DFT results

| compound | space group | system | method | remark | surface energy σ [J/m^2] |
|---|---|---|---|---|---|
| LiPr2TaO6 | P21/c | (11-2) surface | r²SCAN | - | 1.11 |
| iron trialuminide(1 0 1) slab | P42/mnm, #136 | no spin | r²SCAN | may be polar | 2.04 |
| MoTaO5(1 1 -2) slab | C2/c, #15 | - | r2SCAN+U | - | 0.66 |
| CdMgSe2(1 1 2) slab | P-4m2, #115 | - | r2SCAN+rVV10 | - | 0.56 |
| Pd2Ta(1 0 0) slab | Cmcm, #63 | - | r²SCAN | - | 2.21 |
| Ir7As5Te3Se8(10-11) slab | R3, #146 | - | r2SCAN+rVV10 | may be polar | 1.43 |
| LuCo2P2 | I4/mmm | (101) surface | r²SCAN | - | 1.81 |
| Ac3P2S(1 0 5) slab | Immm, #71 | - | r2SCAN+rVV10 | - | 0.96 |